First-principles data

According to PBEsol, InY2RbS4 (P-6m2) has an ε(0) of 17.3.
At the PET-MAD-S 1.6 (machine-learned potential) level, V3Ta2HfC6 (P4/mmm) shows a minimum optical phonon frequency ω_min at the Γ point (imaginary modes negative) of 58.04 cm^-1.
According to r2SCAN, CuGeF6 (P-1) (under biaxial strain of -1% in the (001) plane) has an atomic volume of 11.5 Å³/atom.
At the r2SCAN level, Ga (R-3m) (at 3 GPa) shows an a-axis lattice constant of 6.879 Å, a ρ_calc of 5.618 g cm⁻³, an average nearest-neighbor distance of 2.477 Å, a shortest Ga–neighbor distance in the first coordination shell of 2.369 Å, a largest Ga–ligand distance in the first coordination shell of 2.644 Å and a relative volume change of -4.889 %. Experimentally, Ga (Cmce) at ambient pressure has a density of 5.93 g/cm³ (293 K).